Calculated properties

1. aluminum ruthenium oxide AlRuO4 (space group P21/c), at 600 K: r2SCAN cubic force at classical thermal amplitudes (% of harmonic) 18, percentage share of four-phonon interactions in the scattering of heat-conducting phonons 6, percentage of κ_lat carried by phonon coherences 5
2. Cu2SiSe3 (space group Cc), mobile electrons: HSE06 + spin-orbit coupling 900 K Seebeck coefficient when doped to 1e+18 carriers per cubic centimeter -462 μV K⁻¹, 900 K Seebeck coefficient when doped to 1e+19 carriers per cubic centimeter -276 μV K⁻¹, 900 K Seebeck coefficient when doped to 1e+20 carriers per cubic centimeter -158 μV K⁻¹, 900 K Seebeck coefficient when doped to 1e+21 carriers per cubic centimeter -87 μV K⁻¹
3. Sr3P4 (space group Fdd2), at 600 K: r2SCAN+rVV10 upper cut-off frequency enclosing 50% of the integrated spectral thermal conductivity κ(ω) 44 1/cm, upper cut-off frequency enclosing 90% of the integrated spectral thermal conductivity κ(ω) 94 1/cm
4. MnSe3O9 (space group Cc): r2SCAN+U and HSE06 high-frequency dielectric constant 2.92, lattice contribution to the permittivity ε_latt 4.75, index of refraction (n) 1.71, birefringence 0.050, reflectance in the transparent region below the gap 0.068, electronic contribution to the polarizability 19.1 Å³ per formula unit
5. InAlO3 (space group P63/mmc): r2SCAN single-axis r.m.s. amplitude of vibration of O at 0 K 5.0 pm, single-axis r.m.s. amplitude of vibration of O at room temperature 6.6 pm, single-axis r.m.s. amplitude of vibration of Al at 0 K 4.2 pm, single-axis r.m.s. amplitude of vibration of Al at room temperature 5.7 pm, single-axis r.m.s. amplitude of vibration of In at 0 K 3.2 pm, single-axis r.m.s. amplitude of vibration of In at room temperature 6.2 pm
6. MgP2O6 (space group C2/c), mobile electrons: r2SCAN + spin-orbit coupling maximum power factor divided by relaxation time at room temperature 3.0 ×10¹⁰ W/(m K² s), maximum power factor divided by relaxation time at 600 K 8.3 ×10¹⁰ W/(m K² s), maximum power factor divided by relaxation time at 900 K 15 ×10¹⁰ W/(m K² s)
7. cubic CsPbCl3: r2SCAN + spin-orbit coupling thermopower S (undoped, T = 600 K) 67 μV K⁻¹, thermopower S (undoped, T = 900 K) 48 μV K⁻¹
8. BiGeF7 (space group P21), at 300 K: r2SCAN upper cut-off frequency enclosing 50% of the integrated spectral thermal conductivity κ(ω) 42 1/cm, upper cut-off frequency enclosing 90% of the integrated spectral thermal conductivity κ(ω) 383 1/cm
9. Te2O5 (space group P21), at 300 K: r2SCAN median mean free path (MFP) of heat-conducting phonons 51 nm, median group velocity of heat-carrying phonons 2.4 km/s, median phonon lifetime (heat-carrying modes) 20 ps
10. Ag2Ga2TeS3 (space group C2): r2SCAN distance between the nearest gallium and sulfur atoms 2.30 Å, distance between the nearest silver and sulfur atoms 2.55 Å, distance between the nearest gallium and tellurium atoms 2.59 Å
11. magnesium zinc palladium fluoride MgZnPdF6 (space group P-31c): r2SCAN 298 K rms displacement ⟨u_c²⟩^(1/2) of fluorine atoms 0.109 Å, 298 K rms displacement ⟨u_⊥c²⟩^(1/2) of fluorine atoms 0.099 Å
12. barium yttrium copper sulfide Ba2YCu5S6 (space group C2/m): r2SCAN root-mean-square displacement of barium atoms along a at 298 K 0.102 Å, square root of the b-axis mean-square displacement of Ba at 298 K 0.086 Å, 298 K rms displacement ⟨u_c²⟩^(1/2) of barium atoms 0.111 Å, root-mean-square displacement of yttrium atoms along a at 298 K 0.088 Å, square root of the b-axis mean-square displacement of Y at 298 K 0.079 Å, 298 K rms displacement ⟨u_c²⟩^(1/2) of yttrium atoms 0.084 Å
13. intermetallic K2CdPb (space group Cmcm), p-type transport: r2SCAN + spin-orbit coupling (remark: The undoped crystal's own electrons and holes change the coefficient by 10 μV/K or more up to 10¹⁸ per cm³ at 300 K, up to 10²⁰ at 600 K and up to 10²⁰ at 900 K, and the second set's often at heavier doping and lower temperature too. Those values, of which some even have their sign reversed, hang on the gap, and on giving electrons and holes the same relaxation time. r2SCAN usually makes a gap too narrow. HSE06 gives these bands a gap of 0.36 eV) 900 K Seebeck coefficient when doped to 1e+18 carriers per cubic centimeter -94 μV K⁻¹, 900 K Seebeck coefficient when doped to 1e+19 carriers per cubic centimeter -82 μV K⁻¹, 900 K Seebeck coefficient when doped to 1e+20 carriers per cubic centimeter 54 μV K⁻¹, 900 K Seebeck coefficient when doped to 1e+21 carriers per cubic centimeter 166 μV K⁻¹
14. RbNdP4O12 (space group C2/c): r2SCAN Rb phonon band center 72 1/cm, Nd phonon band center 142 1/cm, P phonon band center 640 1/cm, O phonon band center 522 1/cm
15. Mn(C4H4N2)2(SeCN)2 (space group C2/m): r2SCAN+rVV10 net magnetization 0.00 μB per atom
16. rubidium zinc bromide Rb3ZnBr5 (space group Pnma): r2SCAN+rVV10 average self-force constant of Rb 25 N/m, average self-force constant of Zn 119 N/m, average self-force constant of Br 51 N/m